Computed values

At the the study of a defect (r2SCAN+rVV10, against HSE06's band edges) level, an interstitial H atom (H$_\text{i}$) in In$_4$Sb$_3$As (P$\bar{4}$3m) shows a formation energy of the defect with the Fermi level at mid-gap, under growth conditions that favour it of 1.41 eV.
According to the study of a defect (r2SCAN+rVV10, against HSE06's band edges), an interstitial H atom (H$_\text{i}$) in MoAs$_2$Te$_2$ (P3m1) has a formation energy of the defect with the Fermi level at mid-gap, under growth conditions that favour it of 1.31 eV.
According to the study of a defect (r2SCAN, against HSE06's band edges), a substitutional Na impurity at the Ca site (NaCa) in SrCaTiGeO$_6$ (I$\bar{4}$) has a formation energy of the defect with the Fermi level at mid-gap, under growth conditions that favour it of -0.18 eV.
At the the study of a defect (r2SCAN, against HSE06's band edges) level, a substitutional Fe impurity at the Al site (FeAl) in CuZnAl$_2$GeSi$_2$BN$_8$ (P2) shows a formation energy of the defect with the Fermi level at mid-gap, under growth conditions that favour it of 0.29 eV.